First-principles data

Compound  Symmetry  System  Functional  Remark  Y 3d binding energy shift relative to defect-free bulk in the initial-state approximation (single atom 4.8 Å from the defect centre) [eV]
cubic Y2O3  Ia-3  Ge on Y's site next to interstitial H, charge +2, on the Y site with 6 O at 2.25 to 2.33 Å  DFT-r2SCAN  such values missed their lab check, which had only other elements  0.78